transition-state theory on HSE06-D3(BJ)//r²SCAN+rVV10 with a CCSD(T) cluster correction predicts that the reaction O-H* + O-B(OiPr)2* → (O)2B(OiPr)* + iPrOH (later ligand exchange; following O-H* + B(OiPr)3 → O-B(OiPr)2* + iPrOH; the grafted B is bonded to one O of the surface) on a-SiO2 surface with an areal OH density of 4.1 × 10¹⁴ cm⁻² (1.45 nm² supercell) (remark: r2SCAN+rVV10 missed its lab check on barriers; one patch of a glass that a learned potential made) has a log10 of the first-order rate constant for barrier crossing in 1/s at 100 °C of 0.0, a log10 of the first-order rate constant for barrier crossing in 1/s at 200 °C of 2.6, a log10 of the first-order rate constant for barrier crossing in 1/s at 300 °C of 4.3 and a log10 of the first-order rate constant for barrier crossing in 1/s at 400 °C of 5.5.
transition-state theory on rev-vdW-DF2//r²SCAN+rVV10 gives the reaction O-H* + ZnEt2 → O-ZnEt* + C2H6 (first ligand exchange) on hydroxylated m-ZrO2(-111) (2.3 terminal OH, 2.3 bridging OH and 2.3 H2O per nm²) (1.33 nm² surface cell) (remark: r2SCAN+rVV10 missed its lab check on barriers; other bonds change too) a log10(k/s⁻¹) from the adsorbed state at 100 °C of 8.1, a log10(k/s⁻¹) from the adsorbed state at 200 °C of 9.2, a log10(k/s⁻¹) from the adsorbed state at 300 °C of 9.9 and a log10(k/s⁻¹) from the adsorbed state at 400 °C of 10.4.